Calculated properties

When the gas-phase dissociation BMe2(StBu)⁺ → BMe(StBu) + CH3⁺ is calculated with ωB97M-V//ωB97X-D3(BJ) (remark: not checked against measurements), the reaction energy for dissociation at 0 K is 5.43 eV.
We ran ωB97M-V//ωB97X-D3(BJ) on the gas-phase dissociation LaCl2(OiPr)⁺ → LaCl(OiPr) + Cl⁺ (remark: not checked against measurements) and found that its reaction energy for dissociation at 0 K is 9.27 eV.